Calculated properties

rhombohedral bismuth ferrite (R3c), -2% biaxial strain in the (10-10) plane / LDA / magnetic moment: 0.0 μB per atom; vs lab value: BiFeO3 (perovskite): saturation moment per atom 0.01 μB (in a saturating field, 5 K, weak ferromagnetism of canted antiferromagnet, epitaxial film, SQUID magnetometry)
Co4Fe3Ge (P4/mmm) / rev-vdW-DF2 / magnetic moment: 1.8 μB per atom
ruthenium monosilicide (RuSi) (P4/nmm), on the lattice of PtSi / OFR2 / magnetic moment: 0.2 μB per atom
NiIrNa2 (R3m) / r2SCAN+D3(BJ) / magnetic moment: 0.3 μB per atom
NbNi8 (I4/mmm) / r²SCAN / magnetic moment: 0.3 μB per atom
ScTiAu2 (Pmma) / GGA-PBEsol (remark: doubtful) / magnetic moment: 0.1 μB per atom
MnSiAl (P42/mmc) / PBEsol+SOC / magnetic moment: 0.3 μB per atom
Ni5Sc (Cmmm) / HSE / magnetic moment: 0.5 μB per atom
Mo2CaO4 (I41/amd), +3.6% uniaxial strain along [100] / AM05 / magnetic moment: 0.0 μB per atom
Mg2NiO3 (P-3m1) / HSE / magnetic moment: 0.3 μB per atom
L12 InNi3, -1% uniaxial strain along [110] / r2SCAN-L / magnetic moment: 0.2 μB per atom
TiHf2Sb (P4/mmm) / r²SCAN / magnetic moment: 0.4 μB per atom
MnPt (Pm-3m) / r2SCAN+SOC (remark: not the ground state) / magnetic moment: 2.3 μB per atom
SmKSe2 (R-3m), at 0.5 GPa / PBEsol+U / magnetic moment: 1.3 μB per atom
FeVSb (P63/mmc), +3% uniaxial strain along [1-100] / MS-PBEl (remark: doubtful) / magnetic moment: 0.5 μB per atom
SnCuCl6 (R-3) / GGA-PBEsol / magnetic moment: 0.1 μB per atom
Au8FeMnSc2 (I4/mmm) / v2-sregTM / magnetic moment: 0.6 μB per atom
Cu4AuEr (F-43m), +2.4% biaxial strain in the (001) plane / GGA-PBEsol / magnetic moment: 0.4 μB per atom
Cu4FeS4 (I-42m), +1% uniaxial strain along [001] / LDA / magnetic moment: 0.4 μB per atom
Co3Ni2 (C2/m) / r²SCAN / magnetic moment: 1.4 μB per atom; vs lab value: Co0.6Ni0.4 (alloy, Fm-3m): saturation moment per atom 1.33 μB
AgNi5 (Cmmm), on the lattice of Ni5In / r2SCAN-L / magnetic moment: 0.5 μB per atom
Ni8PdCo3 (C2/m) / r²SCAN / magnetic moment: 1.0 μB per atom
W3Mn (Fm-3m) / r2SCAN+SOC / magnetic moment: 0.5 μB per atom
Pd8Co (I4/mmm) / HSE / magnetic moment: 0.6 μB per atom